Ga3Al2InN6 (space group P31m) was studied in r2SCAN, where its Vickers hardness (empirical estimate) equals 16.27 GPa, its longitudinal speed of sound in a polycrystal equals 7.800 km/s, its transverse speed of sound in a polycrystal equals 4.427 km/s and its elastic Debye temperature equals 646.8 K. Within revPBE, trigonal CaAl₂PbSi(11-20) surface (space group No. 156) (4.3 Å film) is found to have an ionization energy of 3.88 eV. Neutral antisite selenium on the arsenic sublattice in rhombohedral Tl₃AsSe₃ (space group No. 160) (28-atom cell) was studied in PBE0 (remark: doubtful), where its calculated widest gap near the Fermi level equals 1.103 eV and its net spin moment of the cell equals 1 μB. Experiment gives undoped Tl3AsSe3 (R3m) a band gap of 1.3 eV. NaLiPtH4 (space group I-4m2) was studied in PBE, where its shear modulus (Hill average) equals 10.89 GPa, its Young's modulus (Hill average) equals 28.81 GPa, its highest zone-centre vibration of the computed cell equals 2060 cm⁻¹, its energy of mixing from Na2PtH4 and Li2PtH4 in the I4/mmm structure equals 24.98 meV/atom, its Poisson's ratio (Hill average) equals 0.322 and its longitudinal speed of sound in a polycrystal equals 2.978 km/s. The (110) surface of zinc-blende HgSe (space group F-43m) (6.6 Å film) was studied in PBEsol, where its mean distance to the nearest neighbour equals 2.610 Å, its distance between the film's outermost nuclei equals 4.686 Å and its shortest distance between two atoms equals 2.595 Å. Within HSE06, a neutral missing platinum atom in a sheet of PtS₂ (36-atom cell) is found to have an electron affinity of 5.57 eV. Within MACE-MPA-0 (machine-learned potential), orthorhombic Ti₂VW₃N₆ (space group No. 44) is found to have a bulk modulus of 361 GPa. orthorhombic WMo(010) surface (space group No. 65) (13.5 Å film) was studied in PBE, where its density of states within about 0.2 eV of the Fermi level equals 0.682 states/eV per atom.